Calculated properties

Q: What does HSE06 give for ordered Al0.25In0.75O (Amm2)?
A: The mixing enthalpy with respect to I4/mmm InO and I4/mmm AlO is -14.76 meV atom⁻¹.